DFT (PBE) gives In2Al2AsSb3 (Imm2) a formation energy from the elements of 0.03 eV/atom.
r2SCAN meta-GGA gives GaAl3O6 (R32) (remark: doubtful: it includes the strain energy of another functional's geometry) a formation energy from the elements of -3.04 eV/atom.